Formula  Space group  Case  Functional  Remark  Result
PtAg₂  -  slab model of the (101̄1) surface, about 11 Å thick ({511} on the underlying cubic axes), with Cu for the outermost Ag  HSE  -  density of states within about 0.2 eV of the Fermi level 0.288 states/eV per atom
VNi₆In  P4/mmm  -  GGA-PBEsol  doubtful: the average over energy may be far from the value at the Fermi level itself, and can even change the other way  density of states within about 0.4 eV of the Fermi level 0.677 states/eV per atom